Simulation summary

Ru–ring bond cleavage in adsorbed Ru(cyclo[CCHCHCHCH]) on Ru(101̄5), giving Ru* and cyclo[CCHCHCHCH]*; r2SCAN+rVV10//rev-vdW-DF2 (remark: the same calculation in rev-vdW-DF2 missed its lab check); activation energy from the adsorbed reactant: 0.94 eV
Mo(C₆H₆)(CO)₃(a) → Mo(CO)₃(a) + C₆H₆(a) on the molybdenum (110) surface; r2SCAN+rVV10//rev-vdW-DF2 (remark: the same calculation in rev-vdW-DF2 missed its lab check; it probably has a faster way to split; only an estimate, as no saddle converged); activation energy from the adsorbed reactant: 1.13 eV; transition-state energy relative to the gas-phase reactant: -4.73 eV